DFT results

We ran r²SCAN+rVV10 on As1 Ga1 La4 Se2 (space group #10) and found that its worst-axis resistivity scaling figure of merit ρ_0 × λ is 61.0 ×10⁻¹⁶ Ω m².